B2 YZn; revPBE; near-Fermi-level density of states (DOS, window half-width ≈ 0.2 eV) 1.104 states/eV per atom; avg. Fermi velocity vF 3.199 10⁵ m/s